Computed values

| Compound | Case | Theory | Remark | Result |
|---|---|---|---|---|
| bare (1$\bar{1}$02)-oriented α-Al$_{2}$O$_{3}$ substrate | ordered monolayer of the carboxylic acid C19H38O2 (R-COOH → RCOO* + H*, R = octadecyl, H* on a surface anion), 4.11 molecules per square nanometre, with 1 in the computational cell | rev-vdW-DF2 | this kind of calculation missed its lab check; such changes were mostly too negative | change in work function on coating (the step in the vacuum level, with no band bending) -1.38 eV |
| clean Ni(111) | ordered monolayer of the phosphonic acid C7H9O3P (R-PO(OH)2 → RPO3H* + ½ H2, R = benzyl), 3.21 molecules per square nanometre, with 1 in the computational cell | rev-vdW-DF2 | this kind of calculation missed its lab check; such changes were mostly too negative | change in work function on coating -1.50 eV |
| bare GaN(10-10) | ordered monolayer of the amine C6H7N (R-NH2 → RNH2*, R = phenyl), 3.04 molecules per nm², 1 per cell | r²SCAN+rVV10 on rev-vdW-DF2 geometries | this kind of calculation missed its lab check; such changes were mostly too negative; protons moved, so the layer isn't quite the equation's product | change in work function on coating (the step in the vacuum level, with no band bending) -1.07 eV |
| bare (010) facet of the β polymorph of Ga$_{2}$O$_{3}$ | ordered monolayer of the sulfonic acid C12H26O3S (R-SO3H → RSO3* + H*, R = dodecyl, H* on a surface anion), 2.91 molecules per square nanometre, with 2 in the computational cell | BEEF-vdW on rev-vdW-DF2 geometries | this kind of calculation missed its lab check; such changes were mostly too negative | change in work function on coating (the step in the vacuum level, with no band bending) -0.41 eV |
| uncoated rutile-phase SnO$_{2}$(110) | ordered monolayer of the carboxylic acid C19H38O2 (R-COOH → RCOO* + H*, R = octadecyl, H* on a surface anion), 3.11 molecules per square nanometre, with 2 in the computational cell | rev-vdW-DF2 | this kind of calculation missed its lab check; sensitive to the slab's thickness; such changes were mostly too negative | change in work function on coating (the step in the vacuum level, with no band bending) -1.73 eV |
| bare Pt(111) | ordered monolayer of the carboxylic acid C7H6O2 (R-COOH → RCOO* + ½ H2, R = phenyl), 4.28 molecules per nm², 2 per cell | rev-vdW-DF2 | this kind of calculation missed its lab check; such changes were mostly too negative | change in work function on coating -2.23 eV |
| Ge(111) surface whose outermost atoms are each bonded to one terminal H | ordered monolayer of the alkyne C8H6 (Ge-H* + R-C≡CH → Ge-CH=CHR*, R = phenyl), 3.61 molecules per square nanometre, with 2 in the computational cell | optB88-vdW on rev-vdW-DF2 geometries | this kind of calculation missed its lab check; such changes were mostly too negative | change in work function on coating (the step in the vacuum level, with no band bending) -0.83 eV |
| bare AlN(10$\bar{1}$0) surface | ordered monolayer of the alcohol C4H10O (R-OH → RO* + H*, R = butyl, H* on a surface anion), 4.32 molecules per square nanometre, with 2 in the computational cell | BEEF-vdW on rev-vdW-DF2 geometries | this kind of calculation missed its lab check; such changes were mostly too negative | change in work function on coating (the step in the vacuum level, with no band bending) -0.05 eV |
| clean Co(0001) | ordered monolayer of the carboxylic acid C19H38O2 (R-COOH → RCOO* + ½ H2, R = octadecyl), 3.81 molecules per square nanometre, with 1 in the computational cell | optB88-vdW on rev-vdW-DF2 geometries | this kind of calculation missed its lab check; such changes were mostly too negative; noisy by about 0.05 eV | change in work function on coating -1.36 eV |
| bare rutile TiO2(110) | ordered monolayer of the carboxylic acid C3H6O2 (R-COOH → RCOO* + H*, R = ethyl, H* on a surface anion), 5.23 molecules per nm², 2 per cell | optB88-vdW on rev-vdW-DF2 geometries | this kind of calculation missed its lab check; sensitive to the slab's thickness; such changes were mostly too negative; not every molecule is bonded to the surface; protons moved, so the layer isn't quite the equation's product | change in work function on coating (the step in the vacuum level, with no band bending) -2.17 eV |
| clean ($\bar{1}$11) surface of monoclinic ZrO$_{2}$ | ordered monolayer of the thiol C4H10S (R-SH → RS* + H*, R = butyl, H* on a surface anion), 4.51 molecules per square nanometre, with 2 in the computational cell | r²SCAN+rVV10 on rev-vdW-DF2 geometries | this kind of calculation missed its lab check; such changes were mostly too negative; protons moved, so the layer isn't quite the equation's product | change in work function on coating (the step in the vacuum level, with no band bending) -1.38 eV |
| clean Re(0001) | ordered monolayer of the carboxylic acid C7H6O2 (R-COOH → RCOO* + ½ H2, R = phenyl), 3.81 molecules per square nanometre, with 2 in the computational cell | rev-vdW-DF2 | this kind of calculation missed its lab check; such changes were mostly too negative; a ring has leant over, and binds through its carbons | change in work function on coating -1.51 eV |